Simulation summary

Fe2Zr3Si4 (C2/m)
functional: DFT (r2SCAN)
lattice constant a: 9.873 Å
lattice constant b: 3.913 Å
lattice constant c: 7.532 Å